Calculated properties

Q: What does r2SCAN ΔSCF on HSE06 geometries give for a Si atom (bonded to 1 H at 1.50 Å and 4 O at 1.68 to 1.76 Å; bonded to the added H; 3.3 Å into the amorphous SiO2 from the interface) at interstitial H (charge -1; 4.5 Å into the amorphous SiO2 from the interface) in a stack of Si0.75Ge0.25(001)/SiO2 heterostructure with the Si0.75Ge0.25 epitaxially strained to Si (remark: atoms' shifts narrowly missed their lab check; one small model of the interface; the alloy is an ordered stand-in; the frozen core made Si's shifts 12% too large in test molecules; includes this model's interface dipole)?
A: The ΔBE(Si 2p) vs. the interior average of defect-free Si0.75Ge0.25 is 1.87 eV.

Q: What does PBEsol ΔSCF on HSE06 geometries give for a Si atom (bonded to 3 Si at 2.36 to 2.37 Å; 0.0 Å from the defect's centre; 0.6 Å into the Si from the interface) at a Si dangling bond (backed by three Si, a centre of the Pb family) (charge -1; 0.6 Å into the Si from the interface) in a stack of SiO2 film on the Si(111) substrate in model 2 (remark: atoms' shifts narrowly missed their lab check; one small model of the interface; the frozen core made Si's shifts 12% too large in test molecules)?
A: The Si 2p binding energy shift with respect to the same atom without the defect is -1.28 eV, the Si 2p chemical shift due to initial-state effects, relative to the same atom in the defect-free system is -1.02 eV and the contribution of final-state screening to the silicon 2p XPS shift compared with the same atom without the defect is -0.26 eV.